{"formula": "BiSbSe3", "sg": "R3m, rhombohedral", "case": "isolated sheet, 3 layers", "xc": "PBE+D3", "remark": "doubtful", "electron affinity χ [eV]": 5.1}
{"formula": "BaTiO3", "sg": "Amm2, orthorhombic", "case": "neutral O vacancy (VO) (next to 1 Ti), 30-atom cell, from the pure elements", "xc": "MACE-MPA-0 (machine-learned potential)", "defect formation enthalpy ΔH_f [eV]": 5.0}